Q: What does PBEsol+DMFT give for Sc₃TiC₂ (No. 194) (under 6 GPa pressure)?
A: The calculated E_g is 0.0 eV.

Task: estimate the DFT-r2SCAN result for Fe₃Pd₅ (No. 123) (under uniaxial strain of -0.8% in the [100] direction).
Answer: electronic DOS in a window of about ±0.2 eV centered on the Fermi energy 0.573 states/eV per atom, spin polarization ratio near the Fermi energy -56.95 % and maximum local spin moment 3.247 μB

Task: estimate the SevenNet-0 (machine-learned potential) result for KBi₂NbO₆ (No. 12).
Answer: lowest optical-branch frequency at the BZ center (negative for an imaginary mode) -41.15 cm⁻¹

Q: What does DFT-PBEsol give for VCrPt₆ (No. 123)?
A: The electronic DOS in a window of about ±0.2 eV centered on the Fermi energy is 0.949 states/eV per atom, the spin polarization ratio near the Fermi energy is 55.04 %, the Hill shear modulus is 121.3 GPa, the Young's modulus E in the Hill approximation is 316.4 GPa, the c11 is 450.6 GPa and the c12 is 148.9 GPa.

Task: estimate the SevenNet-l3i5 (machine-learned potential) result for SrNiAgSi (No. 160).
Answer: B_0 64 GPa

Q: What does PET-OMat-S (machine-learned potential) give for Pb₂BiInS₅ (No. 36) (remark: doubtful: it relaxed to a cell whose proportions differ from the given one's by over 8%)?
A: The average volume per atom is 26 Å^3/atom.

Task: estimate the DFT-HSE06 result for PbCrF₄ (No. 12).
Answer: calculated E_g 3.6 eV

Task: estimate the PET-OMat-S (machine-learned potential) result for Mg₅CoS₆ (No. 12).
Answer: Hill shear modulus 50.34 GPa, Young's modulus E in the Hill approximation 121.3 GPa, Voigt-Reuss-Hill Poisson ratio ν_VRH 0.205, isotropic aggregate V_P 6.752 km s⁻¹, v_t (polycrystal) 4.113 km s⁻¹ and Debye temperature derived from elastic moduli 522.6 K

Q: What does DFT-PBEsol give for MoV2C (Cmcm)?
A: The formation energy per atom is -0.3 eV atom⁻¹.

Task: estimate the AM05 result for FeIr₄Ni₂Pd (No. 6).
Answer: calculated E_g 0.0 eV

Task: estimate the SCAN+rVV10 result for Ti2AuAg (Pmm2) (remark: doubtful: it includes the strain energy of another functional's geometry).
Answer: ΔE relative to Pmma 17.03 meV/atom

Task: estimate the DFT-PBEsol result for NiPtIr₁₂ (No. 2) (remark: without LO-TO splitting).
Answer: maximum zone-center phonon frequency (no LO-TO splitting) 206 cm⁻¹

Q: What does DFT-r2SCAN give for SnCdTeSe (No. 123)?
A: The calculated E_g is 0.0 eV.

Task: estimate the optB88-vdW result for K2CP2 (C2/m).
Answer: lowest optical-branch frequency at the BZ center (negative for an imaginary mode) 20.39 cm⁻¹

Q: What does MVS give for BaLuCuFeO5 (P4mm) (remark: not the ground state)?
A: The reflectivity at 589 nm is 11.49 %, the index of refraction at 589 nm is 2.003, the extinction coefficient at 589 nm is 0.183, the index of refraction at 193 nm is 2.105 and the extinction coefficient at 193 nm is 0.603.

Q: What does DFT-PBEsol give for Hg₂SiTe₄ (No. 39)?
A: The average volume per atom is 31 Å^3/atom.

Task: estimate the DFT-PBEsol result for Ru₆CoRh (No. 200).
Answer: average volume per atom 13 Å^3/atom

Q: What does DFT-PBEsol give for AgAl₂AsSe₂ (No. 119) (remark: doubtful)?
A: The average electronic part of the relative permittivity is 8.248 and the static refractive index n(0) averaged over directions is 2.872.

Q: What does DFT-r2SCAN give for CuCdHgGaS₄ (No. 82)?
A: The calculated E_g is 0.6 eV.

Task: estimate the DFT (LDA) result for Ru₂Ir₉Co (No. 123) (remark: doubtful).
Answer: maximum local spin moment 0.054 μB

Task: estimate the LDA (VWN) result for CdGeS₂ (No. 123).
Answer: electronic DOS in a window of about ±0.2 eV centered on the Fermi energy 0.097 states/eV per atom

Task: estimate the SevenNet-0 (machine-learned potential) result for HgSnSe (R3m) (remark: without LO-TO splitting).
Answer: maximum zone-center phonon frequency (no LO-TO splitting) 206 cm⁻¹

Q: What does rev-vdW-DF2 give for SnPt₃S₈ (No. 12)?
A: The average volume per atom is 20 Å^3/atom.

Q: What does r2SCAN+rVV10 give for C₅H₄N₂O₃Te₂ (No. 2) (under 2 GPa pressure)?
A: The average volume per atom is 12 Å^3/atom.